At the r2SCAN level, a (010) slab of Na₂HgF₄ (space group C2/m) (6.8 Å thick) shows a surface energy of 0.47 J/m2.
According to r2SCAN, a (101) slab of CoPd₄Al₅ (space group P4/mmm) (11.6 Å thick) (remark: doubtful) has a surface energy of 2.02 J/m2.
At the PET-OMat-S (machine-learned potential) level, a (100) slab of Ta₄W (space group I4/m) (10.9 Å thick) shows a surface energy of 2.79 J/m2.
At the r2SCAN level, a (010) slab of Mg₂Zn₃S₄Se (space group Cm) (5.9 Å thick) shows a surface energy of 0.60 J/m2.
According to SG4, a (001) slab of Ti₂Pt₃ (space group Cmcm) (9.2 Å thick) (remark: doubtful: it includes the strain energy of another functional's geometry) has a surface energy of 1.84 J/m2.
At the MACE-MPA-0 (machine-learned potential) level, the (100) surface of V3Ru5 (space group Pbam) (10.4 Å film) shows a surface energy of 2.83 J/m2.
According to LDA, a (100) slab of Ti₂VSi₂ (space group P4/mbm) (9.6 Å thick) (remark: doubtful: it includes the strain energy of another functional's geometry) has a surface energy of 3.03 J/m2.
According to SCAN+rVV10, a (100) slab of Ba₄As₂O (space group I4mm) (7.6 Å thick) (remark: doubtful: it includes the strain energy of another functional's geometry) has a surface energy of 0.74 J/m2.
At the HSE06 level, the (101) surface of Ir2PdGa3 (space group P4/mmm) (14.0 Å film) (remark: doubtful: it includes the strain energy of another functional's geometry) shows a surface energy of 1.83 J/m2.
According to vdW-DF-cx, a (100) slab of BaAg₂SiSe₂Te₂ (space group C2) (14.7 Å thick) (remark: doubtful: it includes the strain energy of another functional's geometry) has a surface energy of 0.38 J/m2.
According to PET-OMat-S (machine-learned potential), the (110) surface of Ti2NbSn (space group Ama2) (6.4 Å film) has a surface energy of 1.65 J/m2.
At the r2SCAN+rVV10 level, the (11-20) surface of CoPt2Ni (space group R-3m) (12.0 Å film) (remark: doubtful: it includes the strain energy of another functional's geometry) shows a surface energy of 2.54 J/m2.
At the r2SCAN+SOC level, the (110) surface of Pt2Au (space group I4/mmm) (9.9 Å film) (remark: doubtful: it includes the strain energy of another functional's geometry) shows a surface energy of 1.77 J/m2.
According to PET-OMat-S (machine-learned potential), the (110) surface of BaNiSn (space group P213) (9.7 Å film) has a surface energy of 0.53 J/m2.
At the PBEsol level, a (112̄0) slab of TiSi₂C₃ (space group P3m1) (6.3 Å thick) shows a surface energy of 2.36 J/m2.
According to LDA, a (100) slab of TlGaSe₂ (space group I4/mcm) (4.0 Å thick) (remark: doubtful: it includes the strain energy of another functional's geometry) has a surface energy of 0.32 J/m2.
At the r2SCAN level, the (11-20) surface of W4C3 (space group R-3m) (6.0 Å film) shows a surface energy of 2.49 J/m2.
At the PET-OMAD-S (machine-learned potential) level, a (100) slab of SrAu₂ZnSn (space group I4̄m2) (4.4 Å thick) shows a surface energy of 0.78 J/m2.
At the r2SCAN level, a (010) slab of Sc₂S₃ (space group C2/c) (21.7 Å thick) shows a surface energy of 0.52 J/m2.
At the r2SCAN level, the (10-10) surface of AuIn2Sn2Sb (space group R-3m) (9.2 Å film) shows a surface energy of 0.31 J/m2.
At the PET-OMat-S (machine-learned potential) level, a (001) slab of In₂Se (space group Cmcm) (9.0 Å thick) shows a surface energy of 0.15 J/m2.
At the vdW-DF-C09 level, a (001) slab of Y₂HfO₅ (space group Cmcm) (5.4 Å thick) (remark: doubtful: it includes the strain energy of another functional's geometry) shows a surface energy of 1.64 J/m2.
According to PET-OMat-S (machine-learned potential), a (100) slab of CdHg₂S₃ (space group Imm2) (12.4 Å thick) has a surface energy of 0.22 J/m2.
According to PBEsol, the (010) surface of SrAg2InGa (space group Imm2) (4.5 Å film) has a surface energy of 0.85 J/m2.
According to SOGGA, the (100) surface of Mg2Cd3S5 (space group I-4m2) (8.2 Å film) (remark: doubtful: it includes the strain energy of another functional's geometry) has a surface energy of 0.50 J/m2.
According to PBEsol, a (100) slab of Mn₂Ga₅ (space group P4/mbm) (13.0 Å thick) has a surface energy of 1.39 J/m2.
According to PBEsol, a (112̄0) slab of IrB₃ (space group P6̄m2) (7.3 Å thick) has a surface energy of 2.27 J/m2.
At the PET-OMat-S (machine-learned potential) level, the (11-20) surface of YbAl2Si2 (space group P-3m1) (8.3 Å film) shows a surface energy of 1.01 J/m2.
According to r2SCAN, the (001) surface of Pd3Ag2S (space group P4132) (7.2 Å film) has a surface energy of 1.03 J/m2.
According to HSE06, a (100) slab of ZrPd₆Au₂ (space group C2/m) (8.4 Å thick) (remark: doubtful: it includes the strain energy of another functional's geometry) has a surface energy of 1.48 J/m2.
At the PET-OMat-S (machine-learned potential) level, a (101) slab of Y₅Sc₄Rh₄ (space group I4/m) (11.8 Å thick) shows a surface energy of 0.91 J/m2.
At the SevenNet-l3i5 (machine-learned potential) level, the (100) surface of CeRu2P2 (space group I4/mmm) (6.0 Å film) (remark: doubtful: the cell's symmetry or starting geometry may have kept it from a lower structure) shows a surface energy of 1.58 J/m2.